crystal; space group; system; theory; theoretical band gap [eV]
Ge3Si4C3; Cm, #8; +1% equibiaxial strain in (100); HSE; 0.00
Ag2LiSbSe4; I-42m, #121; -; HSEsol; 1.03
Ag2ZnCl4; Aem2, #39; -; r²SCAN50; 6.14
Sr2GeO2Te2; C2/m, #12; -; HSE; 1.35